Computed values

Q: What does PBEsol on HSE06 geometries give for a missing Zr atom (VZr) in monoclinic ordered Hf₀.₅Zr₀.₅O₂ in Pc, No. 7 (polar orthorhombic phase, Hf and Zr in alternate (001) planes, charge -3, spin 1/2, about C1 symmetry, nucleus: Zr with 7 O at 2.01 to 2.28 Å, 2.13 Å from the atom with the most spin) (remark: this charge is never the stable one)?
A: The quadrupole coupling eQVzz/h of ⁹¹Zr is 29.9 MHz and the net spin on the atom (in its Voronoi cell) is -0.011 electrons.

Task: estimate the PBEsol on HSE06 geometries result for Sn on Zr's site in monoclinic ZrO2 in P21/c (charge +1, spin 1/2, about C1 symmetry, nucleus: Zr with 7 O at 2.05 to 2.27 Å, 2.27 Å from the atom with the most spin).
Answer: quadrupole coupling eQVzz/h of ⁹¹Zr -31.3 MHz and net spin on the atom (in its Voronoi cell) -0.010 electrons

Task: estimate the DD-PBE0 on HSE06 geometries result for a vacancy of Si in ZrSiO4 in I41/amd (charge -1, spin 1/2, about C1 symmetry, nucleus: Zr with 8 O at 1.95 to 2.37 Å, 4.3 Å from the atom with the most spin) (remark: the state is in doubt).
Answer: quadrupole coupling eQVzz/h of ⁹¹Zr -44.5 MHz and net spin on the atom (in its Voronoi cell) 0.002 electrons